DFT results

With HSEsol, we obtain for Ti2InAl (P4/mmm) a DOS within ~0.2 eV of EF of 0.558 states/eV per atom and a mean Fermi velocity ⟨vF⟩ of 4.161 10⁵ m/s. Calculations on In4Sr (I4/mmm) with r2SCAN+SOC yield a DOS within ~0.2 eV of EF of 0.229 states/eV per atom.